First-principles data

GGA-PBEsol gives Ti2MnCo(110) (space group P4/mmm, tetragonal) (slab thickness = 6.2 Å) (remark: doubtful) a surface formation energy of 2.79 J m⁻².

MACE-MPA-0 (machine-learned potential) predicts that ordered Si1.5Ge0.5C(100) (space group Imm2, orthorhombic) (slab thickness = 6.4 Å) has a surface formation energy of 1.33 J m⁻².

LDA predicts that CuCoAl2(110) (space group P4/mmm, tetragonal) (slab thickness = 4.0 Å) has a surface formation energy of 1.96 J m⁻².

GGA-PBE gives CeFeCoP2(100) (space group I-4m2, tetragonal) (slab thickness = 3.7 Å) (remark: doubtful) a surface formation energy of 1.54 J m⁻².

PBE+D4 gives rock-salt rubidium hydride(110) (space group Fm-3m, cubic) (slab thickness = 16.8 Å) a surface formation energy of 0.33 J m⁻².

GGA-PBEsol gives K4HfCS6(010) (space group Imm2, orthorhombic) (slab thickness = 11.3 Å) a surface formation energy of 0.22 J m⁻².

GGA-PBE gives ordered Ga0.2Al0.8As(100) (space group Imm2, orthorhombic) (slab thickness = 6.0 Å) (remark: doubtful: it includes the strain energy of another functional's geometry) a surface formation energy of 0.73 J m⁻².

r²SCAN gives a (10-10) slab of NbC (niobium carbide) (space group P63/mmc, hexagonal) (slab thickness = 21.6 Å) a surface formation energy of 2.64 J m⁻². Measurements on NbC (Fm-3m) find a mean surface energy of 2.35 J/m².

GGA-PBE predicts that MnP-type platinum silicide(010) (slab thickness = 9.1 Å) has a surface formation energy of 1.41 J m⁻².

GGA-PBE gives HfZrTi2N4(100) (space group I4/mmm, tetragonal) (slab thickness = 8.8 Å) (remark: doubtful: it includes the strain energy of another functional's geometry) a surface formation energy of 1.35 J m⁻².

PBEsol+D3(BJ) gives a (111) slab of strontiofluorite (strontium fluoride) (slab thickness = 10.0 Å) a surface formation energy of 0.70 J m⁻². In the lab, it shows a surface energy of 0.356 J/m² (single crystal, (111) face, cleavage).

GGA-PBEsol predicts that NiAgIn4(100) (space group I422, tetragonal) (slab thickness = 6.7 Å) has a surface formation energy of 0.67 J m⁻².

GGA-PBEsol gives TaPtAl2(010) (space group Pmc21, orthorhombic) (slab thickness = 17.0 Å) a surface formation energy of 2.49 J m⁻².

LDA gives CoFe(010) (space group Cmmm, orthorhombic) (slab thickness = 10.0 Å) (remark: doubtful: it includes the strain energy of another functional's geometry) a surface formation energy of 2.81 J m⁻².

GGA-PBEsol predicts that Nb5Te4(001) (space group I4/m, tetragonal) (slab thickness = 5.4 Å) has a surface formation energy of 1.23 J m⁻².

GGA-PBE gives the (010) surface of MgYRu (space group Cmcm) (9.1 Å film) (remark: doubtful: it includes the strain energy of another functional's geometry) a surface formation energy of 1.30 J m⁻².

r²SCAN predicts that Hg2ZnTeS2(100) (space group Imm2, orthorhombic) (slab thickness = 6.4 Å) has a surface formation energy of 0.28 J m⁻².

PET-MAD-S 1.6 (machine-learned potential) gives cubic Sc3In(111) (slab thickness = 10.3 Å) a surface formation energy of 1.32 J m⁻².

PET-OMat-S (machine-learned potential) predicts that the (001) surface of orthorhombic TiNiSi (space group Pnma) (10.4 Å film) has a surface formation energy of 2.40 J m⁻².

r²SCAN gives TiNbN2(001) (space group I41/amd, tetragonal) (slab thickness = 6.4 Å) a surface formation energy of 1.43 J m⁻².

GGA-PBEsol predicts that the (010) surface of AuCuSn2 (space group Pnnm) (3.6 Å film) has a surface formation energy of 0.66 J m⁻².

GGA-PBE gives a (110) slab of CrNbO4 (chromium niobate) (space group I41md, tetragonal) (slab thickness = 9.4 Å) a surface formation energy of 0.89 J m⁻².

GGA-PBEsol gives a (110) slab of Al (aluminum) (slab thickness = 17.0 Å) a surface formation energy of 1.20 J m⁻². Measurements on Al (Fm-3m) find a mean surface energy of 0.98 J/m² (solid-vapor surface).

SCAN gives C54 titanium disilicide(010) (space group Fddd, orthorhombic) (slab thickness = 10.2 Å) (remark: doubtful: it includes the strain energy of another functional's geometry) a surface formation energy of 2.02 J m⁻².